rev-vdW-DF2 gives the reaction Ir(MeCp)* → Ir* + (MeCp)* on Ir(211) (remark: DFT didn't follow the whole path; the saddle is mainly another motion than the bond's breaking) a length of the breaking Ir-C bond in the transition state of 2.17 Å, a ν‡ (magnitude of the imaginary frequency, fixed slab) of 90 cm⁻¹, a Q_ads^TS (Bader, net) of -0.03 e and an E_ZPE(TS) − E_ZPE(IS) of -0.12 eV.